DFT results

1. 4H-SiC(000-1), with one H on each top C atom, after adsorbing 6.1 O per nm², 0.98 nm² cell: RPBE//r²SCAN+rVV10 (remark: a rebuilt layer, which a real surface needn't reach; on the hexagonally stacked one of this polytype's two terraces; r2SCAN+rVV10 missed its lab check on level shifts; this coverage is unstable against its neighbours, or a lower structure was missed) vacuum potential energy step change from the unmodified surface, relative to the deep-slab potential 0.20 eV
2. Si(111)-(2×2) adatom/rest-atom model + 3.9 HCl/nm² (adsorbed on the bare surface), periodic surface cell, 1.53 nm² in area: rev-vdW-DF2//r²SCAN+rVV10 (remark: a rebuilt layer, which a real surface needn't reach; r2SCAN+rVV10 missed its lab check on level shifts) vacuum potential energy step change from the unmodified surface, relative to the deep-slab potential 0.36 eV
3. Ge(111), with one Cl on each top Ge atom, after adsorbing 1.6 Cl per nm², 1.25 nm² cell: rev-vdW-DF2//r²SCAN+rVV10 (remark: a rebuilt layer, which a real surface needn't reach; r2SCAN+rVV10 missed its lab check on level shifts) vacuum potential energy step change from the unmodified surface, relative to the deep-slab potential 0.13 eV
4. SrO-ended tetragonal SrTiO3(001) after HBr adsorption at 9.9 per nm² on the bare surface, periodic surface cell, 1.21 nm² in area: r²SCAN+rVV10 (remark: a lower structure may exist; a rebuilt layer, which a real surface needn't reach) vacuum potential energy step change from the unmodified surface, relative to the deep-slab potential 4.48 eV
5. restructured low-cristobalite SiO2(101) carrying NH2, after exchanging 4.9 NH2 nm⁻² for F, periodic surface cell, 1.63 nm² in area: r²SCAN+rVV10 (remark: a rebuilt layer, which a real surface needn't reach; the surface is metastable, as it has a lower form) vacuum potential energy step change from the unmodified surface, relative to the deep-slab potential 2.09 eV
6. β-phase Si3N4(0001) with 6.0 OH and 6.0 NH per nm² and 5.3 HF per nm² adsorbed on it, periodic surface cell, 1.50 nm² in area: r²SCAN+rVV10 (remark: a rebuilt layer, which a real surface needn't reach; the starting surface has a lower form) vacuum potential energy step change from the unmodified surface, relative to the deep-slab potential -1.10 eV